amorphous ternary oxide containing indium and gallium in a mole ratio of 1 to 1, O atom (bonded to 2 In and 1 Ga; 1.66 Å from the defect) at interstitial H (charge +1; as a hydroxyl; nearest metals In at 2.4 Å, Ga at 2.4 Å, Ga at 2.5 Å, In at 2.6 Å and In at 3.8 Å) by LAK on r2SCAN geometries (remark: such values missed their lab check; a learned potential made the glass; the sign means little, as η is near 1) => ¹⁷O quadrupole coupling C_Q (eQV_zz/h) -3.82 MHz
amorphous ternary oxide containing indium and gallium in a mole ratio of 3 to 1, In atom (neighbours O at 2.12, 2.15, 2.18, 2.26 and 2.34 Å; H at 1.90 Å; nearest metal In at 3.22 Å; 1.9 Å from the defect) at two interstitial H from a split H2 (charge 0; as one H on metal and a hydroxyl; the metals nearest to either H are In at 1.9 Å, In at 2.4 Å, Ga at 2.4 Å, In at 2.5 Å and In at 2.9 Å) by LAK on r2SCAN geometries (remark: such values missed their lab check, which had only other elements; a learned potential made the glass) => quadrupole coupling constant C_Q of ¹¹⁵In 105 MHz, asymmetry parameter of the nuclear quadrupole interaction 0.46